Calculated properties

compound & symmetry & system & functional & remark & result \\
\hline
Ni5Al3 & Cmmm & 0.2 at.% excess Al, with the a axis shorter than b & r²SCAN + transition-state theory with r²SCAN vibrations & this method missed its lab check on diffusion in compounds; a lower path may exist & activation energy for net-transport (non-tracer) diffusion of whole formula units along the b axis at 300 °C 3.21 eV; log10 D$_{b}$ of whole formula units (D$_{b}$ in cm²/s, net transport along b, not tracer) at 100 °C -45.9; log10 D$_{b}$ of whole formula units (D$_{b}$ in cm²/s, net transport along b, not tracer) at 300 °C -30.8; log10 D$_{b}$ of whole formula units (D$_{b}$ in cm²/s, net transport along b, not tracer) at 400 °C -26.6; pre-exponential factor of the net-transport (non-tracer) diffusion coefficient of whole formula units along the b axis 0.003 cm²/s; b-axis activation volume for net diffusive transport of whole formula units (not tracer diffusion) 0.91 atomic volumes \\
AuAl & P21/m & stoichiometric crystal, cell with β = 92° & RPBE + transition-state theory with r²SCAN vibrations & the same calculation in r2SCAN missed its lab check on diffusion in compounds; a lower path may exist & activation energy for net-transport (non-tracer) diffusion of whole formula units along the b axis at 300 °C 1.40 eV; log10 D$_{b}$ of whole formula units (D$_{b}$ in cm²/s, net transport along b, not tracer) at 100 °C -20.3; log10 D$_{b}$ of whole formula units (D$_{b}$ in cm²/s, net transport along b, not tracer) at 300 °C -13.8; log10 D$_{b}$ of whole formula units (D$_{b}$ in cm²/s, net transport along b, not tracer) at 400 °C -11.9 \\
HfSi$_{2}$ & Cmcm & 0.2 at.% excess Si & PBEsol + transition-state theory with r²SCAN vibrations & the same calculation in r2SCAN missed its lab check on diffusion in compounds; a lower path may exist & E$_{a}$ of the formula-unit net-transport diffusivity (not tracer) at 300 °C, ∥ a 3.83 eV; base-10 logarithm of the formula-unit diffusion coefficient for net, non-tracer transport parallel to a, in cm²/s, at 100 °C -52.9; base-10 logarithm of the formula-unit diffusion coefficient for net, non-tracer transport parallel to a, in cm²/s, at 300 °C -34.9; base-10 logarithm of the formula-unit diffusion coefficient for net, non-tracer transport parallel to a, in cm²/s, at 400 °C -29.9 \\
LaSi$_{2}$ & I4$_{1}$/amd & 0.2 at.% excess La & RPBE + transition-state theory with r²SCAN vibrations & the same calculation in r2SCAN missed its lab check on diffusion in compounds; leaves out a mechanism that could be faster; a lower path may exist & activation energy for net-transport (non-tracer) diffusion of whole formula units in the basal plane at 300 °C 3.88 eV; log10 of the mass-transport (not tracer) diffusion coefficient of whole formula units in cm²/s at 100 °C in the basal plane -51.0; log10 of the mass-transport (not tracer) diffusion coefficient of whole formula units in cm²/s at 300 °C in the basal plane -32.7; log10 of the mass-transport (not tracer) diffusion coefficient of whole formula units in cm²/s at 400 °C in the basal plane -27.7 \\
RhSi & Pnma & 0.2 at.% excess Si & PBEsol + transition-state theory with r²SCAN vibrations & the same calculation in r2SCAN missed its lab check on diffusion in compounds; a lower path may exist & E$_{a}$ of the formula-unit net-transport diffusivity (not tracer) at 300 °C, ∥ a 3.31 eV; base-10 logarithm of the formula-unit diffusion coefficient for net, non-tracer transport parallel to a, in cm²/s, at 100 °C -46.5; base-10 logarithm of the formula-unit diffusion coefficient for net, non-tracer transport parallel to a, in cm²/s, at 300 °C -31.5; base-10 logarithm of the formula-unit diffusion coefficient for net, non-tracer transport parallel to a, in cm²/s, at 400 °C -27.1 \\
Cu$_{3}$Al & Pmmn & 0.2 at.% excess Cu, with the a axis shorter than b & RPBE + transition-state theory with r²SCAN vibrations & the same calculation in r2SCAN missed its lab check on diffusion in compounds; leaves out a mechanism that could be faster; a lower path may exist & E$_{a}$ of the formula-unit net-transport diffusivity (not tracer) at 300 °C, ∥ a 2.11 eV; base-10 logarithm of the formula-unit diffusion coefficient for net, non-tracer transport parallel to a, in cm²/s, at 100 °C -27.0; base-10 logarithm of the formula-unit diffusion coefficient for net, non-tracer transport parallel to a, in cm²/s, at 300 °C -17.8; base-10 logarithm of the formula-unit diffusion coefficient for net, non-tracer transport parallel to a, in cm²/s, at 400 °C -15.1 \\
Zr$_{2}$Si & I4/mcm & 0.2 at.% excess Zr & r²SCAN + transition-state theory with r²SCAN vibrations & this method missed its lab check on diffusion in compounds; a lower path may exist & activation energy for net-transport (non-tracer) diffusion of whole formula units in the basal plane at 300 °C 5.57 eV; log10 of the mass-transport (not tracer) diffusion coefficient of whole formula units in cm²/s at 100 °C in the basal plane -75.3; log10 of the mass-transport (not tracer) diffusion coefficient of whole formula units in cm²/s at 300 °C in the basal plane -49.0; log10 of the mass-transport (not tracer) diffusion coefficient of whole formula units in cm²/s at 400 °C in the basal plane -41.8; pre-exponential factor of the net-transport (non-tracer) diffusion coefficient of whole formula units in the basal plane 0.8 cm²/s; ΔV* of the net-transport diffusivity of whole formula units (not tracer), in the basal plane 0.18 atomic volumes \\
HfAl & Cmcm & 0.2 at.% excess Hf & PBEsol + transition-state theory with r²SCAN vibrations & the same calculation in r2SCAN missed its lab check on diffusion in compounds; a lower path may exist & activation energy for net-transport (non-tracer) diffusion of whole formula units along the b axis at 300 °C 4.99 eV; log10 D$_{b}$ of whole formula units (D$_{b}$ in cm²/s, net transport along b, not tracer) at 100 °C -66.6; log10 D$_{b}$ of whole formula units (D$_{b}$ in cm²/s, net transport along b, not tracer) at 300 °C -43.4; log10 D$_{b}$ of whole formula units (D$_{b}$ in cm²/s, net transport along b, not tracer) at 400 °C -36.9 \\